Relaxed structures from a DFT study of As on Si's site next to interstitial N in SiC (P63mc)

They can include metastable forms and reference structures, such as a clean host or a free molecule. Learned potentials proposed many of the starting structures, and made any amorphous part.

A periodic cell (AsC200NSi199), relaxed in HSE06:
401
Lattice="15.3642 0 0 -7.6821 13.3058 0 0 0 20.1129" pbc="T T T"
Si -0.001 0.003 0
Si 9.217 0.003 0
Si 12.29 0.003 -0.001
Si -1.539 2.664 -0.001
Si 10.752 2.664 0
Si -1.537 7.984 0
Si 1.536 7.985 -0.002
Si -3.071 10.648 -0.001
Si 0 10.646 -0.001
Si 3.071 10.648 -0.002
C -0.001 0.006 1.886
C 3.074 0.005 1.885
C 6.147 0.004 1.885
C 9.216 0.005 1.889
C 12.289 0.006 1.885
C -1.54 2.666 1.885
C 1.534 2.666 1.883
C 4.608 2.667 1.883
C 7.68 2.673 1.889
C 10.749 2.666 1.889
C -3.076 5.327 1.884
C -0.002 5.326 1.885
C 3.071 5.328 1.881
C 6.14 5.338 1.872
C 9.222 5.336 1.873
C -4.607 7.992 1.881
C -1.537 7.987 1.886
C 1.535 7.987 1.885
C 4.605 7.994 1.877
C 7.683 7.996 1.875
C -0.001 10.647 1.887
C -6.145 10.653 1.883
C -3.071 10.651 1.886
C 3.07 10.65 1.884
C 6.145 10.653 1.882
Si -0.004 1.78 2.512
Si 3.068 1.778 2.506
Si 6.144 1.777 2.508
Si 9.214 1.777 2.52
Si 12.287 1.779 2.516
Si -1.54 4.44 2.514
Si 1.534 4.44 2.511
Si 4.608 4.445 2.5
Si 10.751 4.443 2.513
Si 7.682 4.462 2.491
Si -3.075 7.101 2.513
Si -0.002 7.1 2.514
Si 3.072 7.103 2.509
Si 6.144 7.117 2.495
Si 9.22 7.11 2.506
Si -4.609 9.766 2.511
Si -1.537 9.76 2.516
Si 1.535 9.761 2.515
Si 4.608 9.768 2.507
Si 7.682 9.77 2.509
Si -6.146 12.426 2.514
Si -3.071 12.425 2.516
Si -0.001 12.42 2.515
Si 3.072 12.424 2.515
Si 6.143 12.427 2.515
C -0.006 1.782 4.404
C 3.066 1.78 4.4
C 6.144 1.777 4.407
C 9.205 1.775 4.425
C 12.282 1.781 4.406
C -1.541 4.44 4.406
C 1.535 4.441 4.404
C 4.61 4.448 4.399
C 10.747 4.444 4.405
C 7.678 4.49 4.372
C -3.076 7.102 4.406
C -0.001 7.099 4.407
C 3.074 7.104 4.403
C 6.143 7.137 4.383
C 9.22 7.123 4.394
C -4.609 9.772 4.401
C -1.538 9.758 4.409
C 1.537 9.759 4.408
C 4.61 9.773 4.397
C 7.683 9.778 4.4
C -6.144 12.432 4.407
C -3.068 12.428 4.41
C -0.002 12.413 4.408
C 3.07 12.424 4.405
C 6.142 12.431 4.407
Si -0.002 0.009 5.028
Si 3.077 0.006 5.028
Si 12.283 0.009 5.034
Si 1.528 2.667 5.022
Si 4.6 2.664 4.99
Si 7.674 2.718 4.967
Si 10.746 2.67 5.033
Si 13.819 2.666 5.027
Si -0.005 5.325 5.027
Si 3.068 5.332 5.022
Si 12.286 5.328 5.03
Si 6.139 5.375 4.973
Si 9.226 5.357 5.029
Si -4.607 8.001 5.026
Si -1.539 7.984 5.03
Si 1.535 7.986 5.029
Si 4.604 8.006 5.018
Si 7.687 8.009 5.017
Si -3.073 10.649 5.026
Si -0.001 10.639 5.035
Si 3.074 10.648 5.025
Si -6.143 10.659 5.025
Si 6.145 10.659 5.025
Si -1.525 13.303 5.037
Si 1.528 13.29 5.04
C 7.664 3.06 6.79
C -0.001 0.009 6.915
C 3.085 0.012 6.917
C 12.277 0.008 6.921
C 1.524 2.662 6.909
C 4.565 2.653 6.887
C 10.735 2.666 6.908
C 13.817 2.663 6.912
C -3.073 5.328 6.915
C -0.003 5.32 6.913
C 3.07 5.329 6.911
C 9.265 5.419 6.907
C 6.101 5.489 6.866
C -4.597 8.018 6.91
C -1.539 7.977 6.917
C 1.538 7.977 6.916
C 4.602 8.021 6.904
C 7.684 8.022 6.904
C -3.081 10.635 6.911
C 0 10.617 6.925
C 3.096 10.615 6.909
C -6.143 10.663 6.912
C 6.147 10.661 6.911
C 1.571 13.185 6.913
C -1.536 13.256 6.926
Si 1.537 0.889 7.545
Si 13.817 0.889 7.544
Si -0.014 3.547 7.543
Si 12.279 3.549 7.541
Si 3.034 3.557 7.545
As 6.051 3.713 7.484
Si -1.538 6.204 7.545
Si 1.528 6.207 7.544
Si 4.566 6.283 7.542
Si 7.717 6.266 7.539
Si 10.778 6.258 7.545
Si -0.002 8.85 7.549
Si -3.07 8.873 7.547
Si 3.074 8.868 7.546
Si 6.145 8.893 7.542
Si 9.228 8.893 7.541
Si -4.606 11.536 7.546
Si 4.608 11.537 7.546
Si 7.683 11.542 7.543
Si 4.634 0.863 7.566
Si 10.716 0.882 7.559
Si 9.257 3.64 7.555
Si -1.554 11.481 7.556
Si 1.572 11.452 7.553
Si 7.724 0.51 7.735
N 7.958 2.138 7.816
C 1.54 0.882 9.436
C 13.825 0.883 9.436
C 0.002 3.541 9.434
C 3.076 3.539 9.43
C 12.298 3.543 9.432
C 6.14 3.557 9.401
C 9.271 3.617 9.439
C -1.533 6.2 9.436
C 1.54 6.197 9.435
C 4.614 6.207 9.428
C 7.689 6.219 9.429
C 10.768 6.226 9.437
C 0.003 8.846 9.44
C 3.083 8.846 9.438
C -3.073 8.857 9.439
C 6.147 8.873 9.434
C 9.222 8.874 9.434
C -4.607 11.526 9.438
C -1.553 11.475 9.447
C 1.563 11.465 9.447
C 4.61 11.526 9.438
C 7.684 11.532 9.435
C 4.63 0.867 9.45
C 10.733 0.875 9.451
C 7.688 0.633 9.599
Si 7.742 2.545 9.767
Si 4.61 2.644 10.053
Si 1.536 2.655 10.058
Si 10.752 2.668 10.054
Si 13.827 2.657 10.057
Si 0.001 5.314 10.058
Si 3.077 5.316 10.057
Si 6.16 5.334 10.057
Si 9.235 5.342 10.073
Si 12.291 5.318 10.056
Si -4.606 7.984 10.062
Si -1.537 7.97 10.061
Si 1.541 7.969 10.061
Si 4.618 7.977 10.061
Si 7.685 7.99 10.056
Si -6.146 10.645 10.059
Si -3.083 10.617 10.069
Si 0.005 10.615 10.066
Si 3.092 10.611 10.069
Si 6.148 10.646 10.059
Si -1.558 13.218 10.135
Si 1.572 13.213 10.133
Si -4.607 13.297 10.063
Si 4.603 13.303 10.06
Si 7.681 13.304 10.058
C 7.686 2.633 11.845
C 1.54 2.655 11.942
C 4.618 2.655 11.931
C 10.757 2.655 11.94
C 13.829 2.655 11.943
C 0.002 5.315 11.943
C 3.078 5.314 11.94
C 6.152 5.311 11.931
C 9.221 5.327 11.95
C 12.293 5.316 11.942
C -1.536 7.975 11.946
C 1.541 7.973 11.946
C 4.617 7.973 11.945
C 7.685 7.981 11.942
C 10.753 7.979 11.948
C -6.145 10.641 11.945
C 6.149 10.64 11.945
C -7.68 13.302 11.943
C -4.609 13.298 11.947
C 4.613 13.298 11.947
C -3.078 10.632 11.955
C 0.003 10.629 11.951
C 3.085 10.628 11.955
C -1.558 13.272 11.995
C 1.564 13.269 11.995
Si 6.172 1.768 12.542
Si 9.205 1.768 12.543
Si 7.691 4.391 12.528
Si 0.001 1.77 12.572
Si 3.079 1.768 12.568
Si 12.289 1.768 12.571
Si -1.537 4.429 12.571
Si 1.539 4.429 12.57
Si 4.616 4.426 12.563
Si 10.754 4.428 12.568
Si -3.074 7.089 12.573
Si 0.001 7.089 12.573
Si 3.078 7.088 12.572
Si 6.154 7.085 12.569
Si 9.218 7.091 12.577
Si -4.612 9.749 12.579
Si -1.537 9.748 12.578
Si 1.542 9.747 12.578
Si 4.618 9.746 12.578
Si 7.684 9.754 12.573
Si -6.147 12.415 12.574
Si -3.085 12.402 12.6
Si 0.004 12.402 12.591
Si 3.092 12.4 12.6
Si 6.149 12.415 12.574
C 6.15 1.769 14.449
C 7.684 4.421 14.44
C 0.002 1.771 14.463
C 3.077 1.77 14.46
C 9.218 1.768 14.451
C 12.293 1.769 14.464
C -1.535 4.431 14.463
C 1.539 4.431 14.461
C 4.612 4.429 14.455
C 10.757 4.43 14.46
C -3.073 7.092 14.465
C 0.001 7.091 14.464
C 3.076 7.091 14.463
C 6.15 7.088 14.46
C 9.219 7.093 14.466
C 4.615 9.75 14.468
C -4.611 9.752 14.469
C -1.537 9.752 14.47
C 1.54 9.751 14.469
C 7.684 9.754 14.464
C -6.146 12.416 14.466
C -3.081 12.408 14.483
C 0.002 12.408 14.477
C 3.085 12.407 14.483
C 6.149 12.415 14.466
Si 1.539 2.657 15.082
Si 4.617 2.655 15.076
Si 7.685 2.654 15.073
Si 10.752 2.655 15.077
Si 13.828 2.657 15.084
Si 0.001 5.318 15.083
Si 3.077 5.316 15.08
Si 6.154 5.311 15.071
Si 9.216 5.313 15.072
Si 12.291 5.317 15.083
Si -1.536 7.978 15.086
Si 1.539 7.977 15.085
Si 4.614 7.976 15.083
Si 7.684 7.979 15.084
Si 10.755 7.978 15.086
Si -3.074 10.637 15.093
Si 0.002 10.637 15.091
Si 3.078 10.636 15.093
Si 6.149 10.641 15.086
Si 9.219 10.642 15.087
Si -7.681 13.303 15.086
Si -4.611 13.302 15.09
Si -1.536 13.303 15.082
Si 1.54 13.302 15.082
Si 4.614 13.302 15.091
C 0.001 0 16.972
C 3.072 0 16.975
C 6.146 -0.001 16.971
C 9.22 -0.001 16.971
C 12.294 0 16.976
C -1.536 2.66 16.971
C 1.537 2.66 16.969
C 4.611 2.659 16.965
C 7.683 2.659 16.965
C 10.754 2.659 16.967
C -3.072 5.32 16.969
C 0.001 5.32 16.97
C 3.074 5.319 16.967
C 6.148 5.319 16.962
C 9.218 5.319 16.963
C -4.608 7.982 16.971
C -1.536 7.98 16.972
C 1.537 7.98 16.971
C 4.611 7.981 16.969
C 7.682 7.983 16.969
C -6.145 10.645 16.972
C -3.072 10.641 16.977
C 0.001 10.641 16.976
C 3.074 10.641 16.977
C 6.147 10.645 16.972
Si 1.536 0.887 17.6
Si 4.611 0.887 17.597
Si 7.683 0.887 17.597
Si 10.755 0.887 17.599
Si 13.829 0.887 17.601
Si 0 3.547 17.598
Si 3.075 3.546 17.594
Si 6.148 3.546 17.592
Si 9.218 3.546 17.594
Si 12.29 3.546 17.597
Si -1.537 6.207 17.598
Si 1.537 6.207 17.597
Si 4.611 6.207 17.591
Si 7.683 6.208 17.591
Si 10.754 6.207 17.594
Si -3.072 8.868 17.601
Si 0.001 8.868 17.601
Si 3.073 8.868 17.599
Si 6.146 8.87 17.596
Si 9.22 8.87 17.597
Si -4.608 11.531 17.6
Si -1.535 11.531 17.6
Si 1.537 11.531 17.6
Si 4.61 11.531 17.601
Si 7.683 11.532 17.599
C 1.536 0.889 19.492
C 4.61 0.89 19.491
C 7.682 0.891 19.491
C 10.754 0.89 19.493
C 13.828 0.89 19.493
C -0.001 3.55 19.49
C 3.073 3.55 19.488
C 12.289 3.549 19.491
C 6.146 3.551 19.487
C 9.218 3.551 19.488
C -1.537 6.21 19.491
C 1.535 6.21 19.489
C 4.607 6.213 19.483
C 7.682 6.214 19.484
C 10.756 6.213 19.485
C -3.071 8.873 19.492
C 0 8.871 19.493
C 3.071 8.873 19.49
C 6.145 8.875 19.488
C 9.22 8.875 19.488
C -4.608 11.534 19.492
C -1.536 11.534 19.492
C 1.535 11.535 19.493
C 4.608 11.534 19.492
C 7.682 11.535 19.491
Si 3.074 0.003 20.11
Si 6.147 0.002 20.11
Si 1.535 2.664 20.109
Si 4.61 2.664 20.107
Si 7.682 2.665 20.11
Si -3.075 5.324 20.11
Si -0.001 5.324 20.111
Si 3.072 5.325 20.106
Si 6.144 5.328 20.1
Si 9.22 5.328 20.103
Si -4.608 7.987 20.108
Si 4.607 7.988 20.104
Si 7.683 7.989 20.103
Si -6.145 10.649 20.11
Si 6.145 10.649 20.11

A periodic cell (AsC200NSi199, charge +2), relaxed in DD-r2SCAN (15.1% exact exchange):
401
Lattice="15.3472 0 0 -7.6736 13.2911 0 0 0 20.0951" pbc="T T T"
Si 3.069 -0.001 0
Si 6.139 0.001 0
Si 9.207 0.001 0.001
Si 12.277 -0.001 0
Si 4.605 2.659 0
Si 7.673 2.659 0.003
Si 10.742 2.659 0
Si 6.139 5.318 0
Si 9.207 5.318 0
Si 7.673 7.974 0
Si -6.139 10.631 0.001
Si 6.139 10.631 0.001
Si -7.673 13.289 -0.001
C 0 0.001 1.883
C 3.068 0.003 1.884
C 6.138 0.005 1.884
C 9.208 0.005 1.884
C 12.279 0.003 1.884
C -1.535 2.661 1.88
C 1.535 2.661 1.88
C 4.604 2.662 1.884
C 7.673 2.662 1.887
C 10.743 2.662 1.884
C -3.071 5.322 1.878
C 0 5.325 1.876
C 3.071 5.322 1.878
C 6.139 5.32 1.884
C 9.208 5.32 1.884
C -4.605 7.978 1.881
C -1.539 7.984 1.871
C 1.539 7.984 1.871
C 4.604 7.978 1.882
C 7.673 7.977 1.884
C -6.139 10.635 1.885
C -3.072 10.638 1.881
C 0 10.64 1.878
C 3.071 10.638 1.881
C 6.139 10.635 1.885
Si 0 1.773 2.5
Si 3.071 1.775 2.504
Si 6.138 1.777 2.511
Si 9.208 1.777 2.51
Si 12.276 1.775 2.503
Si -1.537 4.436 2.493
Si 1.538 4.436 2.494
Si 4.604 4.435 2.508
Si 7.673 4.434 2.511
Si 10.742 4.435 2.507
Si -3.07 7.095 2.502
Si 0 7.109 2.481
Si 3.069 7.094 2.503
Si 6.139 7.092 2.509
Si 9.208 7.092 2.509
Si 4.604 9.75 2.508
Si 7.674 9.748 2.51
Si -4.604 9.75 2.508
Si -1.536 9.757 2.501
Si 1.535 9.756 2.501
Si -6.138 12.406 2.508
Si -3.07 12.41 2.508
Si 0 12.411 2.508
Si 3.069 12.409 2.507
Si 6.139 12.406 2.508
C 0.001 1.774 4.395
C 3.071 1.777 4.398
C 6.137 1.781 4.405
C 9.209 1.78 4.404
C 12.277 1.777 4.399
C -1.534 4.44 4.386
C 1.534 4.44 4.386
C 4.603 4.436 4.402
C 7.673 4.436 4.403
C 10.744 4.436 4.401
C -3.067 7.097 4.397
C 0 7.13 4.361
C 3.067 7.096 4.398
C 6.138 7.093 4.402
C 9.209 7.093 4.401
C 7.674 9.75 4.403
C -4.603 9.752 4.401
C -1.536 9.765 4.392
C 1.536 9.765 4.391
C 4.603 9.752 4.401
C -6.138 12.408 4.403
C -3.07 12.415 4.4
C 0 12.417 4.4
C 3.07 12.414 4.399
C 6.139 12.408 4.403
Si 0.001 5.369 4.937
Si 3.07 0.004 5.016
Si 6.138 0.009 5.019
Si 9.208 0.008 5.018
Si 12.276 0.002 5.012
Si -1.537 2.661 4.987
Si 1.54 2.661 4.99
Si 4.604 2.666 5.021
Si 7.673 2.665 5.02
Si 10.742 2.666 5.016
Si -3.07 5.326 5.007
Si 3.07 5.324 5.012
Si 6.139 5.322 5.019
Si 9.207 5.322 5.018
Si -4.605 7.981 5.016
Si -1.536 7.999 5
Si 1.537 7.998 5.001
Si 4.604 7.979 5.017
Si 7.673 7.977 5.019
Si -6.139 10.634 5.018
Si -3.071 10.644 5.014
Si 0 10.647 5.013
Si 3.07 10.643 5.014
Si 6.139 10.633 5.018
Si -7.672 13.29 5.012
C 0 5.423 6.797
C 3.066 0.009 6.905
C 6.137 0.01 6.906
C 9.21 0.01 6.906
C 12.28 0.007 6.904
C -1.517 2.672 6.905
C 1.522 2.67 6.897
C 4.594 2.666 6.913
C 7.674 2.664 6.909
C 10.753 2.666 6.912
C -3.065 5.324 6.905
C 3.065 5.321 6.909
C 6.137 5.319 6.907
C 9.21 5.32 6.907
C -4.602 7.979 6.905
C -1.538 8.01 6.888
C 1.538 8.009 6.888
C 4.602 7.978 6.905
C 7.674 7.975 6.906
C -6.138 10.633 6.907
C -3.071 10.648 6.901
C 3.071 10.647 6.9
C 6.138 10.632 6.907
C 0 10.652 6.9
C -7.672 13.288 6.911
Si 0.01 3.664 7.286
Si 1.533 0.883 7.524
Si 4.604 0.891 7.533
Si 7.673 0.892 7.533
Si 10.742 0.89 7.53
Si 13.816 0.877 7.501
Si 3.058 3.55 7.536
Si 6.136 3.549 7.533
Si 9.208 3.55 7.531
Si 12.289 3.553 7.507
Si 4.605 6.206 7.532
Si 7.673 6.204 7.533
Si 10.74 6.209 7.529
Si -1.545 6.251 7.494
Si 1.548 6.25 7.496
Si -3.075 8.881 7.525
Si 0.001 8.886 7.522
Si 3.075 8.879 7.525
Si 6.139 8.857 7.532
Si 9.208 8.858 7.532
Si -4.605 11.522 7.53
Si -1.536 11.531 7.531
Si 1.535 11.53 7.53
Si 4.604 11.517 7.528
Si 7.674 11.506 7.531
N 0.02 4.114 8.985
C 1.556 0.797 9.426
C 13.786 0.759 9.422
C 4.605 0.883 9.429
C 7.674 0.889 9.427
C 10.745 0.882 9.429
C 3.048 3.528 9.443
C 6.138 3.544 9.427
C 9.21 3.544 9.426
C 12.279 3.549 9.429
C 4.597 6.192 9.424
C 7.674 6.195 9.426
C 10.749 6.193 9.423
C -1.565 6.289 9.4
C 1.569 6.288 9.4
C 6.138 8.845 9.424
C 9.209 8.846 9.424
C -3.082 8.88 9.418
C 0.001 8.886 9.419
C 3.082 8.878 9.417
C -4.6 11.497 9.424
C -1.537 11.526 9.424
C 1.537 11.526 9.424
C 4.598 11.49 9.423
C 7.672 11.485 9.426
C 0.048 3.086 9.753
Si 3.06 5.322 10.049
Si 6.138 5.315 10.049
Si 0.003 5.579 10.002
Si -4.603 7.974 10.046
Si -1.551 8.041 10.043
Si 1.553 8.036 10.043
Si 4.602 7.969 10.046
Si 7.673 7.965 10.048
Si -3.066 10.635 10.049
Si 3.063 10.628 10.049
Si 9.215 10.609 10.05
Si -0.001 10.65 10.047
Si 6.144 0 10.051
Si 10.705 2.642 10.064
Si 4.622 2.652 10.056
Si 7.67 2.656 10.051
Si 9.207 5.316 10.051
Si -3.059 5.353 10.056
Si 6.134 10.606 10.051
Si -4.565 13.237 10.057
Si 4.55 13.217 10.064
Si 7.696 13.217 10.07
Si 1.525 13.289 10.052
Si 1.72 2.467 10.182
As 13.659 2.477 10.185
C 4.608 2.65 11.94
C 10.741 2.649 11.942
C 7.674 2.656 11.933
C -3.066 5.31 11.928
C -0.001 5.281 11.862
C 3.066 5.31 11.927
C 6.138 5.311 11.931
C 9.21 5.311 11.932
C -1.535 7.976 11.925
C 1.534 7.974 11.925
C 4.602 7.967 11.929
C 7.674 7.966 11.931
C 10.745 7.967 11.928
C -3.066 10.625 11.932
C 0 10.632 11.931
C 3.065 10.624 11.932
C 6.136 10.62 11.933
C 9.21 10.62 11.932
C -4.595 13.274 11.941
C -1.533 13.287 11.935
C 1.533 13.287 11.936
C 4.594 13.272 11.944
C 7.674 13.27 11.942
C 1.563 2.613 12.014
C 13.779 2.607 12.062
Si 0.023 1.719 12.624
Si 3.113 1.738 12.616
Si 12.217 1.725 12.636
Si 6.146 1.766 12.57
Si 9.195 1.764 12.572
Si -1.544 4.443 12.573
Si 1.548 4.421 12.559
Si 4.608 4.425 12.566
Si 7.672 4.427 12.565
Si 10.736 4.427 12.569
Si -3.07 7.093 12.564
Si 0.001 7.093 12.55
Si 3.07 7.086 12.561
Si 6.138 7.083 12.563
Si 9.208 7.084 12.563
Si -4.6 9.738 12.565
Si -1.532 9.748 12.567
Si 1.53 9.745 12.567
Si 4.6 9.736 12.565
Si 7.674 9.735 12.565
Si -6.127 12.382 12.576
Si -3.058 12.39 12.572
Si -0.002 12.401 12.568
Si 3.054 12.386 12.575
Si 6.131 12.381 12.577
C -1.531 4.421 14.447
C 1.53 4.422 14.443
C -3.069 7.082 14.447
C -0.001 7.073 14.434
C 3.068 7.082 14.446
C 6.138 7.083 14.45
C 9.209 7.083 14.45
C -0.001 1.756 14.481
C 3.081 1.758 14.481
C 6.141 1.767 14.456
C 9.205 1.767 14.457
C 12.262 1.755 14.491
C 4.603 4.424 14.451
C 7.673 4.426 14.451
C 10.744 4.423 14.453
C -4.602 9.74 14.451
C -1.533 9.74 14.451
C 1.532 9.74 14.451
C 4.602 9.74 14.451
C 7.673 9.74 14.452
C -6.137 12.397 14.459
C -3.066 12.397 14.457
C 0 12.4 14.454
C 3.065 12.396 14.458
C 6.136 12.397 14.46
Si 13.807 2.648 15.091
Si 1.542 2.651 15.087
Si 4.614 2.655 15.088
Si 7.672 2.656 15.08
Si 10.73 2.655 15.094
Si 0.003 5.31 15.076
Si 3.07 5.312 15.073
Si 6.139 5.313 15.075
Si 9.206 5.314 15.076
Si 12.275 5.313 15.076
Si -1.535 7.969 15.07
Si 1.535 7.968 15.069
Si 4.604 7.968 15.074
Si 7.673 7.968 15.075
Si 10.742 7.969 15.074
Si -3.068 10.625 15.078
Si 0 10.629 15.077
Si 3.067 10.623 15.078
Si 6.137 10.621 15.079
Si 9.209 10.622 15.079
Si -4.598 13.275 15.091
Si -1.533 13.286 15.08
Si 1.531 13.285 15.081
Si 4.597 13.271 15.096
Si 7.673 13.27 15.093
C -1.533 7.97 16.949
C 1.533 7.97 16.949
C 1.536 2.655 16.961
C 4.607 2.656 16.964
C 7.673 2.656 16.96
C 10.739 2.657 16.967
C 13.811 2.655 16.962
C 0 5.312 16.952
C 3.068 5.312 16.952
C 6.139 5.313 16.956
C 9.208 5.313 16.956
C 12.278 5.312 16.954
C 4.603 7.97 16.954
C 7.673 7.971 16.955
C 10.743 7.97 16.954
C -3.069 10.629 16.957
C 0 10.631 16.956
C 3.068 10.629 16.957
C 6.138 10.627 16.958
C 9.208 10.627 16.958
C -4.603 13.284 16.965
C -1.535 13.289 16.959
C 1.534 13.289 16.96
C 4.602 13.283 16.968
C 7.673 13.283 16.966
Si 1.536 0.881 17.591
Si 4.606 0.883 17.591
Si 7.673 0.885 17.589
Si 10.74 0.882 17.593
Si 13.811 0.88 17.592
Si 0 3.542 17.588
Si 3.072 3.543 17.588
Si 6.14 3.544 17.591
Si 9.205 3.544 17.592
Si 12.275 3.543 17.59
Si -1.535 6.201 17.582
Si 1.535 6.2 17.582
Si 4.604 6.2 17.584
Si 7.673 6.2 17.586
Si 10.742 6.2 17.584
Si -3.07 8.858 17.582
Si 0 8.859 17.581
Si 3.069 8.857 17.582
Si 6.138 8.855 17.586
Si 9.208 8.856 17.586
Si -4.604 11.512 17.59
Si -1.535 11.517 17.586
Si 1.534 11.516 17.587
Si 4.604 11.511 17.592
Si 7.673 11.51 17.591
C 1.534 0.886 19.476
C 4.604 0.887 19.477
C 7.673 0.887 19.477
C 10.743 0.886 19.478
C 13.813 0.885 19.477
C 0 3.545 19.473
C 3.07 3.545 19.474
C 6.139 3.545 19.477
C 9.207 3.545 19.478
C 12.277 3.545 19.475
C -1.536 6.204 19.469
C 1.535 6.203 19.469
C 4.604 6.203 19.471
C 7.673 6.202 19.474
C 10.742 6.203 19.472
C -3.071 8.862 19.469
C 0 8.862 19.468
C 3.071 8.861 19.469
C 6.139 8.86 19.474
C 9.208 8.86 19.474
C -4.606 11.518 19.476
C -1.536 11.52 19.474
C 1.535 11.52 19.474
C 4.605 11.517 19.477
C 7.673 11.517 19.477
Si -1.535 2.658 20.091
Si 1.535 2.658 20.091
Si -3.071 5.319 20.09
Si 0 5.319 20.087
Si 3.071 5.319 20.09
Si -4.605 7.976 20.092
Si -1.537 7.978 20.085
Si 1.537 7.978 20.085
Si 4.604 7.975 20.092
Si -3.07 10.634 20.092
Si 0 10.635 20.091
Si 3.07 10.633 20.093
